TiTe₂, isolated sheet / SevenNet-0 (machine-learned potential) (remark: without LO-TO splitting) / top optical phonon: 195 cm⁻¹
rutile-type WO₂, at 2.5 GPa / PBE / theoretical band gap: 0.00 eV